{"formula": "TlBi₂O₄Br", "sg": "P4/mmm", "xc": "r²SCAN shifted to the HSE06 gap", "refractive index at long wavelengths": 2.35, "electronic permittivity": 5.55, "refractive index at 589 nm": 2.47, "birefringence at long wavelengths": 0.101, "birefringence at 589 nm": 0.106, "onset of direct absorption at 1 per μm [eV]": 3.06}
{"formula": "Ti₆Mo₅Ni", "sg": "Cmmm", "xc": "r2SCAN meta-GGA", "electrons per atom (filled shells, Ti 3d)": 2.9, "band centre from the Fermi level (filled shells, Ti 3d) [eV]": -1.53, "electrons per atom (filled shells, Mo 4d)": 5.5, "band centre from the Fermi level (filled shells, Mo 4d) [eV]": -1.74, "electrons per atom (filled shells, Ni 3d)": 8.8, "band centre from the Fermi level (filled shells, Ni 3d) [eV]": -2.17}
{"formula": "Ba₅O₄(OH)₂", "sg": "P-3m1", "xc": "r²SCAN+rVV10", "nearest neighbours (O–H) [Å]": 0.96, "nearest neighbours (Ba–O) [Å]": 2.65}
{"formula": "Tl3InU2Se6", "sg": "C2/m", "xc": "r²SCAN+rVV10", "sizes of spin moments (with spin-orbit coupling, U) [μB]": 2.28}
{"formula": "ScHf₂Ni₄Si₄", "sg": "Immm", "xc": "r2SCAN meta-GGA", "nearest neighbours (Ni–Si) [Å]": 2.33, "nearest neighbours (Sc–Si) [Å]": 2.71, "nearest neighbours (Hf–Si) [Å]": 2.77}
{"formula": "Sc₂Mg₃", "sg": "R-3m", "xc": "r2SCAN meta-GGA", "electrons per atom (filled shells, Sc 3d)": 2.0, "band centre from the Fermi level (filled shells, Sc 3d) [eV]": -0.90}
{"formula": "Sc₃Au₂Ga₃", "sg": "Cmcm", "xc": "r2SCAN meta-GGA", "width of hyperbolic range [eV]": 0.00, "mean interband ε2 from 800 to 2500 nm": 41}
{"formula": "Pt₄GaAl₃", "sg": "R3", "xc": "r2SCAN meta-GGA", "reflectance (450 nm) [%]": 50, "reflectance (550 nm) [%]": 48, "reflectance (633 nm) [%]": 49, "reflectance (650 nm) [%]": 51}
{"formula": "Hf₄GeC₂As", "sg": "P-6m2", "xc": "r2SCAN meta-GGA", "bulk modulus [GPa]": 171}
{"formula": "Na3LaP2", "sg": "P-3m1", "xc": "r2SCAN meta-GGA", "nearest neighbours (Na–P) [Å]": 2.78, "nearest neighbours (Na–Na) [Å]": 2.91, "nearest neighbours (La–P) [Å]": 3.15}
{"formula": "C₄H₅N₃", "sg": "Cmc2₁", "xc": "r²SCAN+rVV10", "mean Bader basin volume (C) [Å³]": 8.1, "mean Bader basin volume (H) [Å³]": 5.0, "mean Bader basin volume (N) [Å³]": 17.7}
{"formula": "Sc2Pd3Si2", "sg": "Pbam", "xc": "r2SCAN meta-GGA", "resistivity times mean free path along worst axis [×10⁻¹⁶ Ω m²]": 43.1}
{"formula": "Sr3NpO6", "sg": "R-3", "case": "237Np Mössbauer spectrum", "xc": "r2SCAN meta-GGA", "mean isomer shift against NpAl2 [mm/s]": -61}
{"formula": "U₃Pt₃Sn₄", "sg": "I-43d", "xc": "r2SCAN meta-GGA", "electrons per atom (filled shells, U 6d)": 2.7, "band centre from the Fermi level (filled shells, U 6d) [eV]": -2.76, "electrons per atom (filled shells, U 5f)": 2.9, "band centre from the Fermi level (filled shells, U 5f) [eV]": -0.67, "electrons per atom (filled shells, Pt 5d)": 8.8, "band centre from the Fermi level (filled shells, Pt 5d) [eV]": -3.81}
{"formula": "SrGd₂PdO₅", "sg": "P4/mbm", "case": "155Gd Mössbauer resonance", "xc": "r2SCAN meta-GGA", "isomer shift against a source in SmPd3 (Gd) [mm/s]": 0.53, "quadrupole coupling (Gd) [mm/s]": 3.67, "field gradient Vzz (Gd) [×10²¹ V/m²]": 8.34, "field gradient's asymmetry (Gd)": 0.60}
{"formula": "FeAl₂O₄", "sg": "I4₁/amd", "xc": "r²SCAN+U", "electrons per atom (filled shells, Fe 3d)": 6.2, "band centre from the valence band top (filled shells, Fe 3d) [eV]": -3.52, "electrons per atom (filled shells, Al 3p)": 0.7, "band centre from the valence band top (filled shells, Al 3p) [eV]": -5.92, "electrons per atom (filled shells, O 2p)": 5.2, "band centre from the valence band top (filled shells, O 2p) [eV]": -4.95}
{"formula": "CaY2SnC", "sg": "P4/mmm", "xc": "r2SCAN meta-GGA", "formation energy [eV per atom]": -0.69}
{"formula": "V₂IrAl", "sg": "F-43m", "xc": "r2SCAN meta-GGA", "states at the Fermi level [per eV per atom]": 0.54}
{"formula": "C13H13NO3", "sg": "P-1", "xc": "r²SCAN+rVV10", "electron density of states mass [m_e]": 7.8, "effective density of conduction states at 300 K [per cm³]": 5.4e+20, "distance to the next conduction band [eV]": 0.14, "hole mass [m_e]": 5.0, "hole density of states mass [m_e]": 7.4, "effective density of valence states at 300 K [per cm³]": 5.1e+20}
{"formula": "Ba₂CaIn₃Sn₄", "sg": "P-4m2", "xc": "r2SCAN meta-GGA", "volume [Å³ per atom]": 32.6}
{"formula": "Li5NI2", "sg": "Immm", "xc": "r²SCAN + spin-orbit coupling", "valence spin splitting [meV]": 0.00, "valence spin splitting coefficient α [eV Å]": 0.00, "conduction spin splitting [meV]": 0.00, "conduction spin splitting coefficient α [eV Å]": 0.00}
{"formula": "Ta₃Mn₄Ga", "sg": "P4/mmm", "xc": "r2SCAN meta-GGA", "resistivity times mean free path along worst axis [×10⁻¹⁶ Ω m²]": 113, "spin polarisation of current [%]": -1}
{"formula": "Y₅In₂Ge", "sg": "I4/mcm", "xc": "r2SCAN meta-GGA", "plasma frequency [eV]": 1.62, "rms Fermi velocity [×10⁵ m/s]": 1.94, "resistivity times mean free path [×10⁻¹⁶ Ω m²]": 41.3, "lowest plasma frequency [eV]": 1.61, "highest plasma frequency [eV]": 1.62, "resistivity times mean free path along best axis [×10⁻¹⁶ Ω m²]": 40.4}
{"formula": "Ba₈PdPt₂Au", "sg": "P2/m", "xc": "r2SCAN meta-GGA", "elastic constant (C46) [GPa]": 1.3}